Mo3 S8 W1 in No. 25
functional: MACE-MPA-0+D3(BJ) (machine-learned potential)
lowest ω<sub>opt</sub>(Γ) (< 0 if imaginary): 22.52 cm-1

Ge2 Te5 Y2 in No. 164, P-3m1 order with 43% unlike pairs
functional: r2SCAN+rVV10
remark: doubtful: it includes the strain energy of another functional's geometry
ΔH<sub>f</sub>: -0.85 eV/atom

Li1 Mg1 P1 in No. 129
functional: PET-OMat-S (machine-learned potential)
bulk modulus K: 59 GPa

Br2 F2 Ti1 in No. 65
functional: CHGNet 0.3.0+D3(BJ) (machine-learned potential)
mean atomic volume: 25.1 Å³ per atom

Br1 Cl3 In4 in No. 123
functional: DFT-PBEsol
remark: doubtful
conduction-band effective mass: 0.13 m0

Cu1 Li1 S3 Zr1 in No. 63
functional: DFT (LDA)
theoretical bandgap: 0.44 eV

Cu1 O2 Pb1 in No. 99
functional: rev-vdW-DF2
ΔH<sub>f</sub>: -0.91 eV/atom

Na4LiF5 in R-3m
functional: DFT-PBEsol
remark: doubtful
harmonic average of the effective mass of holes over crystal directions: 8.204 m0